{"formula": "•In≡As2O dangling bond with an added F, near the Al2O3/InAs(001) interface with In termination", "case": "0.5 Å from interface 2 on the InAs side, bottom cation-terminated InAs(001) surface in contact with Al2O3", "xc": "r²SCAN", "remark": "one site in one model; a nearby site is lower; a lower state of another sort isn't counted; the site was built around H, so may be tight; a lower structure may be missing; the passivant also bonds to other atoms; includes a wider rearrangement of the stack; not checked against measurements", "Eb,F (positive if bound) w.r.t. interstitial F 7.3 Å into InAs at EF = EV(InAs) [eV]": 0.9, "energy to release F into an interstitial site 7.3 Å into InAs, Fermi level mid-gap in InAs [eV]": 0.9, "ΔEb (positive if bound) with respect to F_i 7.3 Å deep in the InAs, EF = E_CBM(InAs) [eV]": 0.9}